{"compound": "Cr3FeSi4", "space_group": "R3", "method": "LAK", "density of states within about 0.2 eV of the Fermi level [states/eV per atom]": 0.295, "spin polarisation near the Fermi level [%]": -27.74}
{"compound": "hexagonal GeSe (germanium monoselenide)", "space_group": "P6_3/mmc, no. 194", "method": "DFT-LDA", "remark": "doubtful: it includes the strain energy of another functional's geometry", "formation energy [eV/atom]": -0.1, "observed": "GeSe (Pnma): formation enthalpy -50.3 kJ/mol, or -0.261 eV/atom (298.15 K, fluorine combustion calorimetry)"}
{"compound": "rhombohedral Ca2HgB2O6", "space_group": "R-3m, no. 166", "method": "MACE-MPA-0 (machine-learned potential)", "elastic constant C11 [GPa]": 138.4, "elastic constant C12 [GPa]": 104.8, "elastic constant C13 [GPa]": 45.69, "elastic constant C33 [GPa]": 162.1, "elastic constant C44 [GPa]": 3.20}
{"compound": "TaMoS4", "system": "sheet, +1% uniaxial strain in its plane, at right angles to a shortest lattice vector, other dimensions held", "method": "DFT (PBE)", "density of states within about 0.2 eV of the Fermi level [states/eV per atom]": 0.436, "energy relative to the unstrained cell [meV/atom]": 1.130, "uniaxial stress, positive in tension [N/m]": 1.229}
{"compound": "tetragonal lead germanide (PbGe)", "space_group": "I-4m2, no. 119", "method": "AM05", "density of states within about 0.2 eV of the Fermi level [states/eV per atom]": 0.503}
{"compound": "monoclinic ordered ReS1.25Te0.75", "space_group": "Pm, no. 6", "method": "r2SCAN+rVV10", "density of states within about 0.4 eV of the Fermi level [states/eV per atom]": 0.292}
{"compound": "tetragonal Mg2Cd2O3S", "space_group": "P4/mmm, no. 123", "method": "MACE-MPA-0 (machine-learned potential)", "formation energy [eV/atom]": -1.5}
{"compound": "tetragonal barium zirconium tin oxide (Ba2ZrSnO6)", "space_group": "P4/mmm, no. 123", "method": "DFT (PBEsol)", "formation energy [eV/atom]": -2.9}
{"compound": "trigonal LaTiO3 (lanthanum titanium trioxide)", "space_group": "P3m1, no. 156", "method": "DFT (PBE)", "density of states within about 0.2 eV of the Fermi level [states/eV per atom]": 0.462, "spin polarisation near the Fermi level [%]": 99.21, "largest spin moment on one atom [μB]": 0.916, "observed": "LaTiO3 (orthorhombic, Pnma): ordered moment 0.45 μB (for Ti, 10 K)"}
{"compound": "tetragonal RuPdSn8 intermetallic", "space_group": "I-4c2, no. 120", "method": "vdW-DF-cx", "density of states within about 0.4 eV of the Fermi level [states/eV per atom]": 0.477}
{"compound": "orthorhombic Y3GeN3O2", "space_group": "Fmm2, no. 42", "system": "(001) biaxial strain, ε = +0.75%", "method": "DFT (PBEsol)", "calculated band gap [eV]": 2.3}
{"compound": "tetragonal hafnium ruthenium vanadium oxide (HfRu2VO8)", "space_group": "P-4m2, no. 115", "method": "optB88-vdW", "density of states within about 0.4 eV of the Fermi level [states/eV per atom]": 0.689}